We ran r²SCAN+rVV10 on the band of the bend of OH bonded to In (mixed with the torsion of OH bonded to Si; Si-O stretch of OH bonded to In and Si; 2 modes per cell) at the reacting site before the step In-O-H* + HfCl4 → In-O-HfCl3* + HCl (earlier: InMe3 binds at O-H and loses Me as CH4, then H2O replaces the grafted group's Me with OH, releasing CH4 (twice)) on α-cristobalite SiO2(101) with 4.9 single silanols per nm² (1.6 nm² cell) (remark: not checked against measurements) and found that its IR intensity per cell with the field normal to the surface is 27 km/mol.